Calculated properties

When a crystalline Cu3Mo gate on a-HfO2, with 7 interfacial O atoms per nm² is calculated with r²SCAN with HSE06 band edges (remark: a learned potential made the glass; doubtful), the p-type Schottky barrier is 2.84 eV.
We ran r²SCAN+rVV10 with HSE06 band edges on P2/c YTaO4(010) on C2/m In2Ge2O7(110) and found that its ΔEv (YTaO4 relative to In2Ge2O7) is 0.05 eV and its ΔEc (YTaO4 relative to In2Ge2O7) is 1.81 eV.
When Te in place of Si at the interface of SiO2 on Si(001), abrupt model (1.69×10¹⁴ per cm²) is calculated with DFT (r2SCAN) (remark: another sort of site lies lower; energies inside the oxide are probably several eV too high; a lone dopant may differ; an idealized interface; this method failed its lab check), the E(Si site, interior of Si) − E(main interface site) is 0.29 eV, the energy for Si-site substitution in the sixth atomic plane of Si with respect to the main interfacial site is 0.28 eV, the energy for Si-site substitution in the third atomic layer of Si with respect to the main interfacial site is 0.00 eV, the ΔE (substituting for Si in Si atomic layer 2, relative to the main interface site) is 0.04 eV, the energy on the substitutional site in the first atomic layer of Si relative to the main interface site is 3.05 eV and the site preference energy for O substitution in the interface, measured from the main interface site is -0.64 eV.
When a film of orthorhombic SrSnO3(010) on tetragonal Ba2CaWO6(001) is calculated with r²SCAN+rVV10 with HSE06 band edges, the ΔEv (SrSnO3 relative to Ba2CaWO6) is -0.05 eV and the ΔEc (SrSnO3 relative to Ba2CaWO6) is -0.72 eV.